Simulation summary

| formula | case | method | shortest nonbonded distance from adsorbate F to surface Al [Å] |
|---|---|---|---|
| SiMe3F adsorbed on fluorinated α-Al2O3(0001), with 15.3 bridging F per nm² | coverage 0.73 per nm², intact | r2SCAN+rVV10 | 3.11 |